Simulation summary

niobium platinum silicide NbPtSi (space group Pnma) by HSE12 -> density of states within about 0.4 eV of the Fermi level 0.374 states/eV per atom
C15 Laves phase V<sub>2</sub>Ta, Sc<sub>V</sub> center, 1 in 16 by PET-OMAD-S (machine-learned potential) -> substitution energy 1.71 eV
ilmenite-type sodium manganese trichloride, (10-11)-oriented surface, 10.8 Å film by r2SCAN+rVV10 -> net magnetic moment 1.00 μB per atom
potassium calcium tin sulfide K<sub>2</sub>CaSn<sub>2</sub>S<sub>4</sub> (space group C2/m), (100)-oriented surface, 6.5 Å film by TM (remark: doubtful: it includes the strain energy of another functional's geometry) -> surface energy 0.32 J/m²
intermetallic NbCo<sub>2</sub>Cu (space group Fm-3m), neutral Co<sub>Nb</sub> center, 32-atom cell by r²SCAN (remark: doubtful) -> density of states within about 0.4 eV of the Fermi level 0.697 states/eV per atom, spin polarisation near the Fermi level -7.76 %, net spin moment of the cell 2.921 μB, largest spin moment on one atom 2.164 μB
Rb<sub>2</sub>Se<sub>2</sub>O<sub>7</sub> (space group C2/c), Cl<sub>O</sub> center (site 1 of 4), 1 in 28 by HSE06 (remark: doubtful: a label or description may not fit the structure that was computed) -> mean distance from the doped site to its 2 nearest neighbours 2.598 Å
Ac2NOCl (space group P3m1), neutral Ac vacancy (next to 1 N and 3 O), 30-atom cell, from the pure elements by GAM (remark: doubtful: it includes the strain energy of another functional's geometry) -> formation energy 6.56 eV
strontium tin fluoride SrSnF<sub>6</sub> (space group R-3), Ga<sub>Sn</sub> center, 1 in 4 by r²SCAN -> lattice constant a 6.071 Å, lattice constant c 15.10 Å, mean distance from the doped site to its 6 nearest neighbours 1.885 Å, change in volume per atom -3.286 %
Al<sub>7</sub>P<sub>2</sub>As<sub>5</sub> (space group Imm2) by r²SCAN -> lattice constant a 3.974 Å, lattice constant b 27.83 Å, lattice constant c 5.617 Å
Li<sub>5</sub>NBr<sub>2</sub> (space group Immm), (010)-oriented surface, 6.0 Å film by MACE-MPA-0 (machine-learned potential) -> surface energy 0.29 J/m²
intermetallic Sc<sub>8</sub>PdCu<sub>2</sub> (space group C2/m), (110)-oriented surface, 4.5 Å film by r²SCAN -> surface energy 1.38 J/m²
orthorhombic dicobalt silicide by PBEsol+DMFT -> largest lasting moment of a d shell in the paramagnet 0.266 μB, largest instantaneous moment of a d shell 1.397 μB
K<sub>2</sub>OsBr<sub>6</sub> (potassium hexabromoosmate) (space group I4/m), Fe<sub>Os</sub> center, 1 in 4 by GGA-PBEsol -> density of states within about 0.4 eV of the Fermi level 0.426 states/eV per atom, spin polarisation near the Fermi level -60.04 %, net spin moment of the cell 11.99 μB, largest spin moment on one atom 3.813 μB
BeH2 (space group I-42d), (110) surface, 13.9 Å film by GGA-PBEsol -> surface energy 1.00 J/m²
In<sub>4</sub>GeS<sub>3</sub> (space group I4/mmm) by PET-MAD-S 1.6 (machine-learned potential) -> formation energy -0.46 eV per atom
In2GaAlS6 (space group C2/c), Tl substituting for Ga, 1 in 4 by HISS+SOC -> computed widest gap near the Fermi level 2.824 eV, computed gap between filled and empty levels 2.824 eV
intermetallic IrCuAl<sub>2</sub> (space group Cmme), neutral V<sub>Al</sub> center (14-fold site), 32-atom cell by r²SCAN -> density of states within about 0.4 eV of the Fermi level 0.214 states/eV per atom
chalcopyrite silver aluminum telluride, Mo<sub>Ag</sub> center, 1 in 8 by TM -> computed widest gap near the Fermi level 0.463 eV, computed gap between filled and empty levels 0.463 eV [observed: undoped AgAlTe2 (chalcopyrite, I-42d): band gap = 2.27 eV (300 K)]
manganese palladium nickel antimonide Mn<sub>2</sub>PdNiSb<sub>2</sub> (space group R3m), vanadium substitutional on manganese (4-fold site), under +2% of biaxial strain in the (0001) plane ({111} on the underlying cubic axes), 12.5% V by GGA-PBEsol -> density of states within about 0.4 eV of the Fermi level 0.354 states/eV per atom, spin polarisation near the Fermi level 63.60 %, net spin moment of the cell 30.03 μB, largest spin moment on one atom 3.807 μB
intermetallic Fe<sub>4</sub>Pd<sub>5</sub> (space group I4/mmm), (110)-oriented surface, 11.3 Å film by HSE12 (remark: doubtful: the cells may be in different spin or electronic states, so their differences needn't come from the stated change) -> net magnetic moment 1.69 μB per atom
intermetallic Mg<sub>9</sub>LaSc<sub>2</sub> (space group C2/m), neutral V<sub>Sc</sub> center, 36-atom cell, from the pure elements by GGA-PBEsol -> formation energy 1.66 eV
D022 vanadium trialuminide, Cd<sub>V</sub> center, 1 in 9 by LDA (remark: doubtful: it includes the strain energy of another functional's geometry) -> substitution energy 2.91 eV
intermetallic BaTiPt (space group P4/nmm), (101)-oriented surface, 11.6 Å film by PET-MAD-S 1.6 (machine-learned potential) -> surface energy 1.01 J/m²
cobalt nickel germanide CoNiGe<sub>4</sub> (space group Fmmm), Si<sub>Ge</sub> center, 1 in 16 by LDA (remark: doubtful: it includes the strain energy of another functional's geometry) -> substitution energy -0.27 eV
RuPd3Si2Ge2 (space group Pm) by LDA -> density of states within about 0.4 eV of the Fermi level 0.311 states/eV per atom
intermetallic Sr<sub>8</sub>Ag (space group I4/mmm), (001)-oriented surface, 6.6 Å film by r²SCAN -> surface energy 0.38 J/m²
LaScNiS3 (space group P21/m), P substituting for S (4-fold site), 1 in 12 by r2SCAN+rVV10 (remark: doubtful: the moment doesn't fit the electron count, so bands are partly filled on this k-mesh) -> net spin moment of the cell 0.702 μB, largest spin moment on one atom 0.204 μB
magnesium nickel arsenide Mg<sub>2</sub>Ni<sub>3</sub>As (space group R-3m), neutral V<sub>Ni</sub> center, 24-atom cell by GGA-PBEsol -> density of states within about 0.4 eV of the Fermi level 0.504 states/eV per atom
intermetallic Ag<sub>5</sub>Al<sub>3</sub> (space group P-4m2), neutral B<sub>i</sub> center, 32-atom cell, Ag-rich by GGA-PBEsol -> formation energy 2.60 eV
Sc8CdGa23 (space group P4/mmm) by GGA-PBEsol -> density of states within about 0.4 eV of the Fermi level 0.343 states/eV per atom
intermetallic MgCu<sub>9</sub>In<sub>2</sub> (space group C2/m), neutral B<sub>i</sub> center, 36-atom cell by HSE06 -> density of states within about 0.4 eV of the Fermi level 0.271 states/eV per atom
MnSeTe (space group P3m1), two-dimensional crystal, 2 layers by HSE06 -> density of states within about 0.2 eV of the Fermi level 0.350 states/eV per atom, spin polarisation near the Fermi level 76.38 %, largest spin moment on one atom 3.942 μB